According to r²SCAN+D3(BJ), β-gallium monoselenide (remark: doubtful) has an average electron effective mass of 0.14 mₑ. Experimentally, it has an electron mass of 1.6 m_e (hexagonal, along c).